According to DFT-HSE06, Cd4BeSe2Te3 (Imm2) has a formation energy of -0.6 eV per atom.

According to RS-DDH, Tl$_{3}$NbO$_{4}$ (Imm2) (at 6 GPa) has a theoretical smallest direct gap of 3.432 eV.

According to r²SCAN+SOC, alpha-Ta2C (P-3m1) has a density of states within about 0.4 eV of the Fermi level of 0.220 states/eV per atom.

According to MACE-MPA-0 (machine-learned potential), Ag2ZnGeTe4 (I-42m) has an elastic constant C44 of 14.46 GPa, a Poisson's ratio (Hill average) of 0.366, a longitudinal speed of sound in a polycrystal of 2.986 km/s, a transverse speed of sound in a polycrystal of 1.373 km/s and an elastic Debye temperature of 145.4 K.